Simulation summary

tetragonal HfAu2 intermetallic (I4/mmm, no. 139) by DFT (r2SCAN) => quadrupole coupling size (Au) 58.8 MHz, highest NQR line (Au) 29.4 MHz
triclinic Sr3Ru2O9 (strontium ruthenium oxide) (P-1, no. 2) by DFT (r2SCAN) => computed band gap 0.22 eV
Co0.57Ni0.32Zr0.11 glass by DFT (r2SCAN) (remark: a learned potential made the glass; the density missed its lab check) => mean coordination by solid-angle shells 12.350, mean bond length by solid-angle shells 2.568 Å
orthorhombic BaIn2Se4 (barium indium selenide) (Fddd, no. 70), In antisite on the Se site, site 32h at 0.02 0.09 0.75 by r2SCAN+rVV10 with HSE06 band edges (remark: further charges may be stable) => transition level above valence band (+3/+2) 0.39 eV